DFT results

formula & symmetry & case & theory & result \\
\hline
monoclinic ScBiSb₂Se₆ & Cm & ultrathin sheet, 1-layer & r2SCAN+D3(BJ) & heat of formation -0.67 eV/atom \\
Y₅RuAg₄ & - & slab model of the (101) surface, ~10 Å thick, indexed on the ordered crystal's axes, outermost Ag replaced by Cu & rev-vdW-DF2 & density of electronic states g(E) within roughly 0.2 eV on either side of the Fermi level 0.908 states/eV per atom \\
triclinic H₂InPO₅(001) surface & P1̄ & 13.0 Å thick & HSE06 & CBM depth below vacuum 3.24 eV \\
monoclinic Mo₂Se₃Te & C2/m & - & PET-OMat-S+D3(BJ) (machine-learned potential) & atomic volume 20.9 Å³/atom \\
In₂Si₂Te₅S & - & ultrathin sheet & PBEsol+D3(BJ) & calculated E_gap 0.81 eV \\
hexagonal Ga₂O₃ (gallia) & P6₃/mmc & - & r²SCAN & length of lattice vector a 3.156 Å; c 11.90 Å \\
cubic ZrAuGa(110) surface & F4̄3m & 4.4 Å thick & r²SCAN & specific surface energy 1.70 J m⁻² \\
L12 CoPt₃ & - & palladium on the cobalt site, 1 out of 8 & r²SCAN & length of lattice vector a 3.878 Å; ⟨dNN⟩ (dopant site, 12-fold coordination) 2.774 Å; lattice volume change on a per-atom basis 0.600 % \\